DFT-HSE06 run on MnIrZn4 in C2/m, +1.5% uniaxial strain along [100], other dimensions held finished: density of states within about 0.4 eV of the Fermi level = 0.164 states/eV per atom, largest spin moment on one atom = 4.280 μB